Calculated properties

| Formula | Space group | Case | Functional | E − E(R3m) [meV per atom] |
|---|---|---|---|---|
| 2H-silicon carbide | P63mc | - | PET-OMAD-S (machine-learned potential) | 4.96 |
| hexagonal SnC (tin carbide) | P63mc | P63mc configuration 1 prior to optimization | PBE | -1.30 |